DFT results

According to DFT (LDA), iridarsenite (IrAs2) (space group P21/c) (remark: doubtful: it includes the strain energy of another functional's geometry) has a ΔEf of -0.5 eV per atom. According to DFT (PBE), the tantalum tungsten silicide Ta3WSi2 (space group C2) (shear strain of +3.6% between the [001] and [010] directions) has a DOS near EF (about ±0.4 eV) of 0.631 states/eV per atom, a strain energy per atom of 7.428 meV per atom and a shear stress of 4.277 GPa. According to PET-OMAD-S (machine-learned potential), the indium gallium aluminum nitride InGa2Al3N6 (space group P3m1) has a volume per atom of 12 Å³ per atom. At the DFT (PBEsol) level, titanium aluminide (space group P-6m2) (remark: without LO-TO splitting) shows a highest-frequency Γ mode without LO–TO splitting of 343 cm^-1. At the DFT (r2SCAN) level, TiSi3O8 (space group P-4m2) (under uniaxial strain of +1% in the [001] direction) shows an average lateral strain of -0.426 %. According to r2SCAN+D3(BJ), Lu2Bi2AsCl (space group P3m1) (under 1 GPa pressure) has a theoretical E_gap of 0.0 eV. At the DFT (r2SCAN) level, the tantalum niobium nitride Ta3Nb5N8 (space group P3m1) (+1.5% uniaxial deformation along [0001], cell otherwise fixed) shows a DOS near EF (about ±0.4 eV) of 0.071 states/eV per atom, a strain energy per atom of 5.907 meV per atom and an axial stress under uniaxial loading (tensile positive) of 11.91 GPa. At the DFT (PBE) level, dicobalt germanide (space group Pnma) (-2.25% uniaxial deformation along [100], cell otherwise fixed) shows an avg. NN distance rNN of 2.367 Å, a shortest Co nearest-neighbour distance of 2.350 Å and a first-shell Co bond distance (max.) of 2.745 Å. According to DFT (PBE), the sodium copper indium sulfide NaCuInS3 (space group Imm2) has a volume per atom of 20 Å³ per atom. At the DFT (PBEsol) level, GeSi5N8 (space group Pm) (+2% biaxial strain in (001), no Poisson relaxation) shows an average in-plane stress (σxx + σyy)/2 (tensile > 0) of 10.22 GPa. At the rev-vdW-DF2 level, Ge3C2 (space group Imm2) (under 8 GPa pressure) shows a lattice parameter a of 2.921 Å, a b-axis length of 2.929 Å, a lattice parameter c of 30.81 Å, a calculated density of 6.095 g cm⁻³, an avg. NN distance rNN of 2.048 Å and a shortest C nearest-neighbour distance of 1.685 Å. According to DFT (PBE), the scandium aluminum oxide Sc3AlO6 (space group R3) has a volume per atom of 11 Å³ per atom. According to DFT (PBEsol), Zr2NiAuIn intermetallic (space group Cmmm) has a volume per atom of 18 Å³ per atom. At the DFT (PBEsol) level, the cesium palladium iodide Cs2PdI6 (space group I4/mmm) (+1% (001) biaxial strain) shows a volume per atom of 40 Å³ per atom. According to hybrid DFT (HSE06), In2Ga2P3As (space group R3m) (under uniaxial strain of +2% in the [0001] direction) has a theoretical minimum direct band gap of 0.867 eV. According to DFT (PBE), Pb2Si3C5 (space group Cm) has a ΔEf of 0.5 eV per atom.